First-principles data

Cd2P3I (C2/c)
functional: GGA-PBE
mean distance from I to its 2 nearest neighbours: 3.044 Å

ordered CsPbCl1.5I0.5Br (Pmm2, No. 25)
functional: GGA-PBEsol
mean distance from I to its 2 nearest neighbours: 3.078 Å